At the GFN1-xTB (tight binding) level, WZr2S2Se4 (space group P3m1) (remark: doubtful: it relaxed to a cell whose proportions differ from the given one's by over 8%; without LO-TO splitting) shows an ω_max(Γ) of 373 cm⁻¹.
According to HSE06+BSE, Cs2KGaF6 (space group Fm-3m) (+2% uniaxial strain along [001]) has an exciton binding energy (lowest direct state) of 1.810 eV, an optical gap (lowest bright exciton) of 7.078 eV and a RI at 589 nm (incl. excitons) of 1.548.
According to r2SCAN, LiMgIr4Sn4 (space group #25) (-1.5% (001) biaxial strain) has a volume of 18.3 A^3/atom.
According to r2SCAN, body-centered cubic Ag (at p = 7.5 GPa) has a lattice constant a of 3.200 Å, a crystal density of 10.93 g/cc, an average nearest-neighbour interatomic distance of 2.771 Å, a shortest center-to-vertex distance in the Ag coordination polyhedron of 2.771 Å, a largest Ag–ligand distance in the first coordination shell of 2.771 Å and a ΔV/V of -6.051 %. Experiment gives Ag (Fm-3m) at ambient pressure a density of 10.5 g/cm³ (bulk).
According to HSE06, Mg6BiSbN (space group #216) (+3% (001) biaxial strain) has a DOS near EF (about ±0.2 eV) of 0.289 states/eV per atom.
At the PET-OMat-S (machine-learned potential) level, Ti2Ni4SnGa (space group #123) shows a K0 of 149 GPa.
At the LDA level, VRh (space group #51) shows a DOS near EF (about ±0.2 eV) of 1.397 states/eV per atom and a Fermi velocity averaged over the Fermi surface of 2.837 10⁵ m/s.
At the r2SCAN level, GaSc2N3 (space group #63) (+3% (100) biaxial strain) shows an energy relative to the unstrained structure of 17.76 meV atom⁻¹ and a mean in-plane stress σ∥ (positive = tensile) of 7.643 GPa.